InGaZnO₄ (amorphous, low density, 5.53 g/cm³), H atom (neighbours Zn at 1.79 Å (which has 5 O), Zn at 1.82 Å (3 O); nearest O at 2.31 and 2.51 Å) at interstitial H (charge 0; as H on metal; nearest metals Zn at 1.8 Å, Zn at 1.8 Å, Zn at 2.8 Å, Ga at 3.1 Å and Ga at 3.1 Å)
functional: LAK on r2SCAN geometries
remark: a learned potential made the glass; the structure isn't a minimum in HSE06; this form is never the stable one in HSE06
s-orbital spin population in the atom's PAW sphere: 0.176 electrons

amorphous 1:4:1 indium-gallium-zinc oxide, In atom (neighbours O at 2.08, 2.11, 2.14, 2.15 and 2.23 Å; nearest metal Ga at 3.08 Å; 2.6 Å from the defect) at an O vacancy (charge +1; the missing O was bonded to 3 In and 1 Ga; nearest metals Ga at 1.9 Å, In at 2.3 Å, In at 2.6 Å, In at 2.6 Å and Ga at 3.2 Å)
functional: r2SCAN
remark: a learned potential made the glass; this form is never the stable one in HSE06
s-orbital spin population in the atom's PAW sphere: 0.006 electrons
p-electron spin moment of the atom within its PAW sphere: 0.000 electrons
l = 2 spin population in the atom's PAW augmentation sphere: 0.000 electrons

amorphous gallium-zinc oxide (1:1 Ga:Zn), Ga atom (neighbours O at 1.82, 1.83, 1.88 and 1.88 Å; nearest metal Ga at 3.01 Å; 4.22 Å from the defect) at an O vacancy (charge +1; the missing O was bonded to 2 Ga and 2 Zn; nearest metals Ga at 1.9 Å, Zn at 1.9 Å, Zn at 2.5 Å, Zn at 3.0 Å and Ga at 3.1 Å)
functional: LAK on r2SCAN geometries
remark: a learned potential made the glass; this form is never the stable one in HSE06
s-orbital spin population in the atom's PAW sphere: 0.004 electrons
p-electron spin moment of the atom within its PAW sphere: 0.005 electrons
l = 2 spin population in the atom's PAW augmentation sphere: 0.002 electrons

amorphous 1:3:6 indium-gallium-zinc oxide, Ga atom (neighbours O at 1.85, 1.87 and 1.91 Å; H at 1.85 Å; nearest metal Ga at 2.72 Å; 1.8 Å from the defect) at an O vacancy holding one H (charge 0; as H on metal; the missing O was bonded to 1 Ga and 3 Zn; nearest metals Ga at 1.8 Å, Zn at 1.9 Å, Zn at 2.4 Å, Zn at 2.7 Å and Ga at 2.9 Å)
functional: r2SCAN
remark: a learned potential made the glass; it may ionize in a larger cell; this form is never the stable one in HSE06
s-orbital spin population in the atom's PAW sphere: 0.051 electrons
p-electron spin moment of the atom within its PAW sphere: 0.039 electrons
l = 2 spin population in the atom's PAW augmentation sphere: 0.009 electrons